Within HSE, Ba2SnTe3 (space group C2/c) (at 4.5 GPa) is found to have a calculated band gap of 1.8 eV.

Within HSE, TiCu3Al2 (space group P63/mmc, No. 194) is found to have a calculated band gap of 0.0 eV.